formula & space group & theory & remark & ΔH$_{f}$ [eV/atom] & measured \\
\hline
AuCu3-type Sn$_{3}$Yb & - & SevenNet-l3i5 (machine-learned potential) & - & -0.43 & formation enthalpy -42.1 kcal/mol, or -0.4564 eV/atom (AuCu3 type) \\
trigonal Hf$_{4}$PtSe$_{6}$Te$_{4}$ & #156 & rVV10 & - & -0.92 & - \\
orthorhombic AlGa$_{5}$Mn$_{6}$ & #65 & DFT-PBEsol & - & -0.16 & - \\
monoclinic BaCaLaSrTe$_{4}$ & #10 & PBEsol+D3(BJ) & doubtful: it includes the strain energy of another functional's geometry & -1.63 & - \\
monoclinic AuPt$_{2}$Zn & #15 & DFT (LDA) & doubtful: it includes the strain energy of another functional's geometry & -0.19 & - \\
rhombohedral Pb$_{3}$SSn$_{2}$Te$_{4}$ & #160 & PET-OMat-S (machine-learned potential) & - & -0.38 & - \\
monoclinic Ag$_{2}$Rb$_{2}$Se$_{4}$Th & #12 & DFT-PBEsol & - & -1.11 & - \\
rhombohedral BaSb$_{2}$Th & #166 & DFT-PBEsol & - & -1.01 & - \\
orthorhombic Cu$_{6}$Ni$_{2}$Ru & #71 & MACE-MPA-0 (machine-learned potential) & - & 0.13 & - \\
orthorhombic Ag$_{4}$Cu & #63 & DFT (LDA) & doubtful: it includes the strain energy of another functional's geometry & 0.09 & - \\
tetragonal O$_{2}$Zr & #125 & hybrid DFT (HSE06) & - & -3.56 & O2Zr (phase not stated): formation enthalpy -1100.6 kJ/mol (298 K) \\
monoclinic Hf$_{3}$S$_{6}$Te$_{4}$Zr$_{2}$ & #8 & rev-vdW-DF2 & doubtful: it includes the strain energy of another functional's geometry & -1.39 & - \\
hexagonal Ba$_{6}$GaSb$_{2}$ & #189 & DFT (r2SCAN) & - & -0.82 & - \\
orthorhombic AlNTi$_{3}$ & #63 & BEEF-vdW & - & -0.95 & - \\
Cu3SbTe2Se2 & C2 & DFT (r2SCAN) & doubtful: it includes the strain energy of another functional's geometry & -0.16 & - \\
hexagonal Ge$_{4}$O$_{9}$Pb & #188 & DFT (r2SCAN) & - & -1.74 & - \\